crystal  case  functional  remark  result
subsurface C interstitial in CoSi$_{2}$(110) (Co/Si termination)  C in its lowest-energy position at 2.15–4.3 Å depth, 1.2 atoms nm⁻²  r2SCAN+rVV10 on rescaled rev-vdW-DF2 geometries  the same calculation in rev-vdW-DF2 missed its lab check on pure metals; metastable, as a structure with a displaced host atom lies lower  C incorporation energy referenced to gaseous CH$_{4}$ minus 2 H$_{2}$ (negative means exothermic) 4.12 eV; energy with respect to surface-adsorbed C 1.71 eV
amorphous-phase Si$_{2}$N$_{2}$O  reaction Si-O + NH3 → Si-NH2 + H-O of one molecule with one Si-O bond, a single typical 1.61 Å bond between the attacked Si (bound to 3 O, 1 N) and the leaving O (bound to 2 Si, bond angle 122°)  r2SCAN+rVV10  a learned potential made the glass; the attacked bond doesn't fully break  ZPE correction to the barrier measured from the separated reactants (free gas and empty glass) 0.04 eV